PrCuZn (space group Pnma) | r²SCAN | bulk elastic modulus 67 GPa
GaGeO2 (space group R3m) | r²SCAN | bulk elastic modulus 56 GPa
LaMgSi2 (space group I4_1/amd) | r2SCAN+rVV10 | bulk elastic modulus 76 GPa
AgCoPO4 (space group P-1) | r2SCAN+U | bulk elastic modulus 92 GPa